Calculated properties

Q: What does hybrid DFT (HSE06) give for RbSbO3 in P6_322, No. 182?
A: The theoretical band gap is 4.57 eV.

Task: estimate the DFT (r2SCAN) result for the (100) face of IrSiAs in Pmn2_1, No. 31.
Answer: surface energy 1.62 J/m²

Task: estimate the DFT (r2SCAN) result for Ni2PtCu2Al5 in R-3m, No. 166.
Answer: density 7.47 g/cm³, energy above competing phases 73 meV/atom, cohesive energy 4.64 eV/atom and states at Fermi level 0.28 per eV per atom

Q: What does DFT (r2SCAN) give for VRu2 in Pnma, No. 62?
A: The volume is 13.4 Å³ per atom.

Task: estimate the DFT (r2SCAN) result for the (10-1) surface of Y2AlSi in P21/m.
Answer: surface energy 0.94 J/m²

Q: What does DFT (r2SCAN) give for Sr3PdO4 in P2/m, No. 10?
A: The formation energy is -2.41 eV per atom.

Q: What does r2SCAN+rVV10 give for rhombohedral BiAlO3 in R3c?
A: The bulk modulus is 144 GPa.

Q: What does DFT (r2SCAN) give for TiNiPd2 in Cmcm?
A: The density is 9.65 g/cm³, the energy above competing phases is 57 meV/atom, the cohesive energy is 4.92 eV/atom and the states at Fermi level is 0.23 per eV per atom.

Q: What does r2SCAN+U give for Ti7V8BO28 in P1?
A: The formation energy is -2.81 eV per atom.

Task: estimate the DFT (r2SCAN) result for a neutral vacancy on the nitrogen sublattice (VN) in ZnIn6Al2SnN10 in P1, No. 1 (N-rich conditions).
Answer: formation energy 0.51 eV

Task: estimate the DFT (r2SCAN) result for LiBa2HgPSF2 in P222_1, No. 17.
Answer: volume 21.7 Å³ per atom

Q: What does r2SCAN+U give for the (100) surface of NiCr2O7 in Pa-3?
A: The adsorption energy of H2O on a metal or metalloid ion is -0.90 eV, the adsorption energy of NH3 on a metal or metalloid ion is -1.36 eV and the adsorption energy of H2O on a metal or metalloid ion less that of NH3 is 0.45 eV.